DFT results

| Formula | Space group | System | Functional | Remark | Isotropic ¹⁷⁷Hf hyperfine coupling a [MHz] | Axial ¹⁷⁷Hf hyperfine coupling b (A∥ = a + 2b) [MHz] |
|---|---|---|---|---|---|---|
| m-HfO₂ | - | vacancy-S pair (VO–SO), charge -1, spin 1/2, on the O site with 3 Hf at a mean 2.08 Å and the O site with 3 Hf at a mean 2.08 Å, about C1 symmetry, nucleus: Hf with 5 O at 2.12 to 2.37 Å and 1 S at 2.37 Å, with the most spin | PBEsol on HSE06 geometries | hardly checked against measurements for such a metal; this charge is never the stable one; the orbital term is left out, and may be large; the isotropic part lacks core polarization | 13.9 | -6.75 |
| HfSiO₄ | I4₁/amd | P-Al pair (PSi–AlSi), charge -1, spin 1/2, about C1 symmetry, nucleus: Hf with 8 O at 2.10 to 2.27 Å, 3.49 Å from the atom with the most spin | PBEsol on HSE06 geometries | this charge is never the stable one; the isotropic part lacks core polarization | -6.65 | 0.48 |